First-principles data

At the LDA on r²SCAN+rVV10 geometries level, a free-standing (011) slab of polar orthorhombic (Pca21) HfO2 with 8 cation layers (polar axis [001], adsorbed species: NH2⁻ (positive face) and H⁺ (negative face), 1 each per 37 Å²) (remark: not checked against measurements; the bare film is only metastable) shows an energy change from the bare film (per pair of charges put on the faces, taking up NH3, negative if favorable) of -2.501 eV. According to one-shot HSE06 on r²SCAN+rVV10 orbitals and geometries, a free-standing (100) slab of polar orthorhombic (Pca21) Hf0.5Zr0.5O2 with 6 cation layers (polar c axis, layer-by-layer Hf/Zr ordering, 2 adsorbed NH3 per face per 26 Å² surface unit cell) (remark: not checked against measurements; the bare film is only metastable) has an energy change from the bare film (per NH3 taken up, negative if favorable) of -0.678 eV. At the one-shot HSE06 on r²SCAN+rVV10 orbitals and geometries level, a slab model of the tetragonal ZrO2 (110) surface (P42/nmc, free-standing, 6 cation layers) (planes indexed in a 3.6 Å × 3.6 Å × 5.2 Å cell, peroxide-type O adatom coverage of 2 per 26 Å² cell on each face) (remark: not checked against measurements; the bare film is only metastable; it may have no barrier to the lower form; only metastable) shows an energy change from the bare film (per O added as a peroxide, taking up O2, negative if favorable) of 0.178 eV and a change in ionisation energy from the bare film (from the bulk band edge, mean of both faces) of 0.34 eV.